{"formula": "a-InZnO (In:Zn = 1:5)", "case": "O atom (bonded to 1 In and 3 Zn at 1.93 to 2.11 Å), melt-quench model no. 6, without defects", "xc": "r2SCAN", "remark": "such values missed their lab check; a learned potential made the glass", "nuclear quadrupole coupling constant C_Q of ¹⁷O [MHz]": 2.28, "electric field gradient asymmetry parameter": 0.54}
{"formula": "WN (tungsten mononitride)", "sg": "#221", "case": "Oᵢ migration, in its equilibrium configuration O kicks out a host N atom and occupies its site", "xc": "RPBE on rescaled r2SCAN geometries", "remark": "not checked against measurements; the lowest interstitial has a host atom off its site, which may take a high barrier to reach; in the undisturbed crystal it would dissolve less, bind to vacancies much more strongly and perhaps move faster; the barrier for three-dimensional diffusion is at rougher settings; one hop wasn't confirmed by a DFT saddle, so a barrier may be higher; a lower path may have been missed; reaching this path from the most stable site may cost more", "activation barrier for 3D migration neglecting zero-point vibrational energy [eV]": 5.33, "activation energy for three-dimensional migration including r2SCAN zero-point energy [eV]": 5.32}